Computed values

Within harmonic transition-state theory on optB88-vdW//rev-vdW-DF2, the reaction RuCp2* → Ru(Cp)* + (Cp)* on Ru(10-15) precovered with 8.9 CO per nm² (1.69 nm² cell) (remark: the same calculation in rev-vdW-DF2 missed its lab check on clean surfaces' barriers; the saddle has no imaginary mode on a rigid slab; any barrier to entering the layer is left out; may be too fast, as any rise to the separated fragments isn't counted) is found to have a log10 of the reactive sticking coefficient at 300 °C, neglecting site blocking by the layer of -1.0.
Within harmonic transition-state theory on r²SCAN+rVV10//rev-vdW-DF2, the reaction MoH2Cp2* → MoH2(cyclo[CCHCHCHCH])(Cp)* + H* on Mo(321) precovered with 10.8 H per nm² (1.67 nm² cell) (remark: the same calculation in rev-vdW-DF2 missed its lab check on clean surfaces' barriers; may be too fast, as any rise to the separated fragments isn't counted) is found to have a log10 of the reactive sticking coefficient at 300 °C, neglecting site blocking by the layer of 0.0.
Within harmonic transition-state theory on r²SCAN+rVV10//rev-vdW-DF2, the reaction Rh(EtCp)(chd)* → Rh(cyclo[C(CHCH3)CHCHCHCH])(chd)* + H* on Rh(111) precovered with 5.7 NH per nm² (1.57 nm² cell, chd: 1,3-cyclohexadiene) (remark: the same calculation in rev-vdW-DF2 missed its lab check on clean surfaces' barriers; the barrier may be too high, as the path starts above the reactants' lowest state; any barrier to entering the layer is left out; the slab's lower magnetic state isn't used; may be too fast, as any rise to the separated fragments isn't counted) is found to have a log10 of the reactive sticking coefficient at 300 °C, neglecting site blocking by the layer of -1.9.
Within harmonic transition-state theory on rev-vdW-DF2, the reaction Ir(acac)3* → Ir(acac)2* + acac* on Ir(111) precovered with 3.7 CO per nm² (1.61 nm² cell, acac: acetylacetonate) (remark: this method missed its lab check on clean surfaces' barriers; any barrier to entering the layer is left out; DFT didn't follow the whole path; may be too fast, as any rise to the separated fragments isn't counted) is found to have a log10 of the reactive sticking coefficient at 300 °C, neglecting site blocking by the layer of -6.8.